First-principles data

compound  space group  functional  B0 [GPa]
pseudobrookite TiFe₂O₅  -  r2SCAN+U  189
AlGaSb₂  I4̄2d  r2SCAN  55